formula, system, method, remark, activation barrier from the adsorbed reactant [eV]
reaction Rh(CH3C(O)CHC(CH2)O)(acac)* → Rh(acac)* + CH3C(O)CHC(CH2)O* on Si-terminated MnP-type RhSi(011) (axes b < a < c), acac: acetylacetonate, r2SCAN+rVV10//rev-vdW-DF2, the same calculation in rev-vdW-DF2 missed its lab check; the surface itself rearranges; the saddle is mainly another motion than the bond's breaking, 0.16